Computed values

| crystal | method | remark | ΔrH(298 K) [kJ/mol] |
|---|---|---|---|
| gas-phase reaction Si(tBu)4 → SiH(tBu)3 + Me2C=CH2 | r2SCAN-D4//PBE0-D3(BJ) | not checked against measurements | 46.2 |